Calculated properties

PBEsol gives HfMoO5 (Pmc2_1, No. 26) a CBM effective mass of 2.19 m₀. PBEsol predicts that ordered InSe0.125S0.875 (Cm, No. 8) has a CBM effective mass of 0.23 m₀.